Computed values

Within rev-vdW-DF2, NH3 adsorbed on the Mo(110) surface precovered with 6.2 × 10^14 Br atoms/cm² (in-plane cell area 1.12 nm²) is found to have a shortest N-Mo distance (adsorbate N, surface Mo) of 2.30 angstrom and a largest N-H bond length inside the adsorbate of 1.03 angstrom.